DFT results

## gold (Au) (Fm3̄m), W_Au defect, 1 out of 27
r2SCAN results
unit-cell edge length a: 4.120 Å
avg. dopant–NN distance (12 neighbors): 2.872 Å
relative change in mean atomic volume: -0.231 %